Crystal; Symmetry; Case; Method; Remark; Result
amorphous 4:1:1 indium-gallium-zinc oxide; -; "In atom (bonded to 5 O; 3.47 Å from the defect) at interstitial H (charge -1; as H on metal; nearest metals In at 1.8 Å, In at 3.1 Å, In at 3.4 Å, In at 3.5 Å and In at 3.5 Å)"; r2SCAN; "such values missed their lab check, which had only other elements; a learned potential made the glass; usually not the lowest form at this charge"; "C_Q(¹¹⁵In) 268 MHz; EFG asymmetry parameter η 0.16"
short-circuited TiN(111)/Al0.67Sc0.33N(0001)/TiN(111) capacitor with a wurtzite film and Ti-terminated electrodes; -; 8 cation planes thick, ordered alloy with zigzag chains of the rarer cation, rock-salt TiN strained to fit the film, abrupt single-domain model, with 1 N removed and 1 O added for each outermost cation at its top interface, polarized toward the top interface, planes counted from the interface that the polarization points away from; r2SCAN+rVV10; "not checked against measurements; the electrode is strained by up to 5.6%"; "out-of-plane polar off-centering of cations relative to anions in cation plane 1 0.59 Å; out-of-plane polar off-centering of cations relative to anions in cation plane 2 0.48 Å; out-of-plane polar off-centering of cations relative to anions in cation plane 3 0.48 Å; out-of-plane polar off-centering of cations relative to anions in cation plane 4 0.49 Å; out-of-plane polar off-centering of cations relative to anions in cation plane 5 0.49 Å; out-of-plane polar off-centering of cations relative to anions in cation plane 6 0.48 Å"
germanium-I; -; W on a lattice site, net magnetization 2 μB (q = 0), 1 μB (q = -1); HSE06; "the spin is unsure; such barriers missed their lab check, and real ones can be far lower"; "Marcus barrier height for electron trapping at the defect with charge 0 0.00 eV; hole capture barrier Eb (classical, CCD, initial charge state q = -1) 2.36 eV; ΔEb for h⁺ capture (Marcus), initial charge state -1 1.87 eV"
transition state for gas-phase ligand exchange between Pt(CH3)2F4 and Al(CH3)3 to give Pt(CH3)3F3 and Al(CH3)2F; -; via the spin-singlet route; ωB97X-D3(BJ); -; "modulus of the imaginary frequency ω‡ 247 cm⁻¹; Σq_Hirshfeld (atoms of reactant 1) 0.20 e"
A-lanthana; -; vacant O site paired with a Ge dopant on a La site, charge +1, on the O site with 4 La at 2.37 to 2.45 Å, atom: Ge with 3 O at 1.90 to 1.92 Å, part of the defect; HSE06 ΔSCF on r2SCAN geometries; such values missed their lab check; Ge 2p binding energy minus that of germanium substituting for lanthanum in charge state +1 -1.08 eV
β-Si3N4(0001) with 6.0 F and 6.0 NH per nm²; -; "etch step (*N)SiF3 + HF(g) + NH3(g) → *NH + NH3(g) + SiF4(g) (HF breaking the last Si-N back bond, with NH3 as the proton's relay; once the site has reacted with 2 HF), 1.50 nm² cell"; transition-state theory on r2SCAN+rVV10; this method missed its lab check on barriers; "common logarithm of the rate constant in s⁻¹ at 25 °C for barrier crossing from an intermediate -3.2; common logarithm of the rate constant in s⁻¹ at 250 °C for barrier crossing from an intermediate 3.7; common logarithm of the rate constant in s⁻¹ at 600 °C for barrier crossing from an intermediate 7.5"
isolated H adatom on Fe(100); -; -; transition-state theory on RPBE; "the same calculation in r2SCAN+rVV10 missed its lab check on barriers; only a scale, as the barrier is under 3 kT"; "adatom hop rate per path along the easy diffusion direction at 100 °C 2.7e+12 s⁻¹; adatom hop rate per path along the easy diffusion direction at 250 °C 4.2e+12 s⁻¹; adatom hop rate per path along the easy diffusion direction at 400 °C 5.6e+12 s⁻¹"
atomic O on Cl-precovered Rh(211) (5.6 Cl/nm²); -; simulation cell of 1.07 nm² in the surface plane; optB88-vdW//rev-vdW-DF2; the same calculation in rev-vdW-DF2 missed its lab check on clean surfaces; "formation energy referenced to gas-phase H2O and H2 0.96 eV; change in adsorption energy relative to the clean surface (positive = weaker binding) 0.93 eV"
amorphous SiO2 with a surface OH density of 4.1 nm⁻²; -; "band of the antisymmetric deformation of CH3 bonded to N (mixed with the antisymmetric deformation of CH3 bonded to C; scissor of CH2 bonded to C and N; 4 modes per cell) at the reacting site before the step (O)2Hf(NEtMe)2* + H2O → (O)2Hf(NEtMe)(OH)* + HNEtMe (earlier: Hf(NEtMe)4 binds at O-H and loses NEtMe as HNEtMe, then the grafted group loses NEtMe as HNEtMe to another O-H), lateral cell size 1.5 nm²"; r2SCAN+rVV10; "not checked against measurements; one small patch, and a learned potential made the glass"; infrared band strength per cell for out-of-plane polarisation 6.3 km/mol
bare Si(100) in the p(2×2) buckled-dimer reconstruction; -; "N atom (bonded to 2 C and Si, and to Si of the surface; one of 2 alike) of intact adsorbed SiH2(NEt2)2, surface coverage 0.42 nm⁻²"; r2SCAN on r2SCAN+rVV10 geometries; "partly dissociated, with a bond stretched by over 18%; at best metastable, as a reacted form is lower"; "Bader charge on N in the ground state -1.53 e; Bader charge on N in the core-hole state, including the charge of the hole -1.33 e; change in adsorbate Bader electron population from the ground state to the core-hole state (overestimates electron transfer) 0.47"
the reaction Mo(C6H6)2(g) + 15 O2(g) → Mo(s) + 12 CO2(g) + 6 H2O(g); -; -; ωB97M-V with measured sublimation enthalpies; this method missed its lab check; change in enthalpy on reaction, ΔH, at 298 K -66.31 eV
N3≡Ga• dangling bond near the SiO2/GaN polar-face interfaces; -; 0.7 Å into the GaN from interface 1, the Ga face, (0001), of GaN against SiO2, total charge 0, reaction: Ga• + HCl → Ga-Cl + H; RPBE; "one path at one site in one model; an end point may not be fully relaxed; not checked against measurements"; reaction energy for infinitely separated reactants and products 1.44 eV
tetragonal (P42/nmc) ZrO2 with Ba on 6.25% of the cation sites and Nb on 12.5% of the cation sites; -; stress-free, one quasi-random Zr26Nb4Ba2O64 cell; PBEsol; "not checked against measurements; the tetragonal cell is distorted, and is tetragonal only on average; the cell is held, and may deform if free"; direction-averaged optical permittivity 5.55
HfZrO4; P-1; interstitial Ti, an ordered alloy; G0W0@r2SCAN + r2SCAN relaxation energies; "a lower state may be missing; less sure for a partly filled d or f shell; a charge may not be stable; the carriers may be the host's own; the host's gap may be too narrow; not converged with the cell's size; not checked against measurements"; ε(1-/2-) − Ev 5.39 eV
clean Y2O3(111) slab with the bixbyite structure; -; reaction Y* + 3 HCl(g) + 2 pyridine(g) → Y vacancy holding 3 H + YCl3(py)2(g) (py = pyridine) at a top Y atom (originally bonded to 5 O), lateral cell area of 1.94 nm²; rev-vdW-DF2//r2SCAN+rVV10; not checked against measurements; overall reaction energy per atom removed -2.80 eV
amorphous 2:1:2 indium-gallium-zinc oxide; -; In atom (bonded to 5 O at 2.10 to 2.18 Å), quenched structure 7, no defects; LAK on r2SCAN geometries; "such values missed their lab check, which had only other elements; a learned potential made the glass"; C_Q(¹¹⁵In) 159 MHz
Re-for-Ru substitution in amorphous Ru72B28; -; average over sites; RPBE on r2SCAN geometries; "not checked against measurements; a learned potential made the glass; sites were chosen for an easy hop of the host's atom"; "binding energy with an adjacent ruthenium vacancy, positive when binding is favorable -0.08 eV; Em into a neighbouring V_Ru 0.86 eV"
bare Ir(111); -; C atom (bonded to H and 2 C) of intact adsorbed Ir(acac)3, coverage 0.63 per nm²; RPBE ΔSCF on r2SCAN+rVV10 geometries; "its lab check passed, but had no case like this; a charge-transfer final state, so the main line may lie higher"; binding energy of the C 1s photoemission line (zero at the Fermi level, calibrated using one measured line) 284.28 eV
hydroxylated anatase TiO2(001), with 4.7 terminal OH per nm²; -; "surface Ti atom (bonded to 5 O, and to N of the adsorbate; 1.5 Å below the adsorbate-free surface's top heavy atom) beside intact adsorbed pyridine, coverage 0.78 per nm²"; r2SCAN ΔSCF on r2SCAN+rVV10 geometries; "the real surface's full reconstruction is left out; its calibration, in a metal, may not carry over; less sure for a transition metal in a compound"; Ti 2p3/2 BE (vs. E_vac of the adsorbate-free surface, one-point calibration to experiment) 463.42 eV
sinoite (disilicon dinitride oxide); -; C dopant on a N site, net magnetization 0 μB (q = +1), 1 μB (q = 0); HISS; such values missed their lab check; "vertical emission energy for radiative electron capture at charge state +1 6.08 eV; vertical photoionization energy for hole emission from charge state +1 1.35 eV"
the second transition state in the aqueous cleavage of the Si-N bond of Si(NH2)(OH)2-N(SiH3)2 (a cluster model of silicon nitride) by H2PO4⁻; -; "3 further explicit waters, etchant at 1 mol/L, associative path; at this point: H transfer"; B3LYP-D4/C-PCM; -; "d(Si–N) for the bond to the leaving group 1.915 Å; modulus of the imaginary frequency ωi 1022 cm⁻¹"
strained SiO2 etching by H2PO4⁻(aq) (ring cluster Si(OH)2O(SiH2O), Si-O bond broken at Si(OH)2-O); -; associative pathway, 3 additional explicit waters, etchant concentration 1 mol/L; r2SCAN-D4/SMD//B3LYP-D4; this method missed its lab check; "G_rel of the reactant complex (RC) at 25 °C, with the infinitely separated reactants set to zero -9.1 kJ/mol; Gibbs free energy of the first transition state (Si-O bond formation) relative to the separated reactants at 25 °C -0.6 kJ/mol; Gibbs free energy change for forming the intermediate adduct from the separated reactants at 25 °C -22.3 kJ/mol; relative free energy of TS2 at 25 °C (Si-O cleavage, separated reactants taken as zero) -12.9 kJ/mol; Gibbs free energy change from the separated reactants to the product complex at 25 °C -104.4 kJ/mol"
tantalum disilicide; P6222, No. 180; Sn in solid solution, rich limits from the elemental reference phases or the onset of spontaneous vacancy formation, neglecting secondary compound phases; optB86b-vdW on r2SCAN geometries; the same calculation in r2SCAN missed its lab check; "Ta-rich equilibrium activation enthalpy of diffusion via V_Si, with its most stable site as the zero of energy 1.80 eV; Si-rich equilibrium activation enthalpy of diffusion via V_Si, with its most stable site as the zero of energy 2.48 eV"
4H-SiC(0001), with one OH on each top Si atom; -; ordered monolayer of the silanetriol C11H26O3Si (O-H* + R-Si(OH)3 → O-Si(OH)2R* + H2O, R = undecyl); rev-vdW-DF2; "not checked against measurements; on the hexagonally stacked one of this polytype's two terraces; the silanes aren't cross-linked; a small difference, which magnifies errors"; "reaction energy ΔEr per molecule inserted into the monolayer (from 3.49 to 4.07 molecules/nm², negative if downhill) -1.1 eV; reaction energy ΔEr per molecule inserted into the monolayer (from 4.07 to 4.88 molecules/nm², negative if downhill) 2.2 eV"
C vacancy with added 3 H near the interface of SiO2 on the polar faces of 4H-SiC; -; 3.8 Å deep in 4H-SiC, interface 1, Si-face (0001) 4H-SiC/SiO2; HSE06; one site in one model; "net spin moment of the cell at charge 0 1 Bohr magnetons; largest atomic Hirshfeld spin population, on Si, charge state 0 0.17 Bohr magnetons"
reaction Ni(CH2CHCH2)(Cp)* + H* → Ni(CH2CHCH2)* + CpH* on Al/Ni-terminated NiAl(110) precovered with 10.7 H per nm²; -; simulation cell of 0.94 nm² in the surface plane; rev-vdW-DF2; "this method missed its lab check on clean surfaces' barriers; the layer rearranges into a higher form than its reference, and a lower one may exist; the path may rise further; only an estimate, as no saddle converged"; E_act vs. separately adsorbed reactants 1.23 eV
layered hexagonal (held flat) GaN with Zn on 25% of the cation sites and Sn on 25% of the cation sites; -; stress-free, one quasi-random Ga24Zn12Sn12N48 cell; HSE06 on r2SCAN+rVV10 geometries; this method missed its lab check; computed VBM–CBM gap (counting any defect levels) 1.07 eV
gaseous VCl3(NEt2); -; name: trichloro(diethylamido)vanadium; G0W0@ωB97X-D3(BJ)//ωB97X-D3(BJ); not checked against measurements; "binding energy of occupied level 13, counted from the highest, with levels of like energy grouped 13.1 eV; binding energy of occupied level 14, counted from the highest, with levels of like energy grouped 13.1 eV; binding energy of occupied level 15, counted from the highest, with levels of like energy grouped 13.7 eV; binding energy of occupied level 16, counted from the highest, with levels of like energy grouped 14.0 eV; binding energy of occupied level 17, counted from the highest, with levels of like energy grouped 15.0 eV; binding energy of occupied level 18, counted from the highest, with levels of like energy grouped 15.6 eV"
cobalt aluminide; Pm-3m, No. 221; tensile loading in the [221] direction, uniaxial stress state; r2SCAN; "run without spin, though a magnetic state lies lower at the highest stress; past the first instability in r2SCAN"; "shortest interatomic distance d(Co–Al) at the highest stress for pairs that were neighbours before straining 2.4 Å; longest Co-Al distance at maximum stress among pairs that are neighbours in the undeformed lattice 3.04 Å; shortest Co–Co bond length at peak stress among bonds present in the unstrained crystal 2.84 Å; max. Co-Co interatomic distance at max. stress (zero-strain neighbor list) 3.09 Å; shortest Al–Al bond length at peak stress among bonds present in the unstrained crystal 2.84 Å; max. Al-Al interatomic distance at max. stress (zero-strain neighbor list) 3.09 Å"
amorphous InGaO_x (In/Ga = 2/1); -; "O atom (bonded to 1 In and 2 Ga; 3.36 Å from the defect) at an O vacancy holding one H (charge -1; as H on metal; the missing O was bonded to 1 In and 2 Ga; nearest metals Ga at 1.7 Å, Ga at 1.9 Å, In at 1.9 Å, In at 3.2 Å and In at 3.3 Å)"; LAK on r2SCAN geometries; "such values missed their lab check; a learned potential made the glass; it may ionize in a larger cell; metals trap two of the electrons, and in HSE06 such forms are almost never as stable as charge +1"; C_Q(¹⁷O) 5.06 MHz
gaseous Zr(SiMe3)(OMe)3; -; name: trimethoxo(trimethylsilyl)zirconium; B2GP-PLYP-D3(BJ)//ωB97X-D3(BJ); "not checked against measurements; the ion is at best metastable"; vertical photodetachment energy of the anion 0.72 eV
amorphous InZnO_x (In/Zn = 1/5); -; "O atom (bonded to 4 Zn; 3.78 Å from the defect) at an O vacancy holding one H (charge +1; as H on metal; the missing O was bonded to 2 In and 2 Zn; nearest metals Zn at 1.9 Å, In at 2.2 Å, In at 2.4 Å, Zn at 2.7 Å and Zn at 3.6 Å)"; LAK on r2SCAN geometries; "such values missed their lab check; a learned potential made the glass"; C_Q(¹⁷O) 2.58 MHz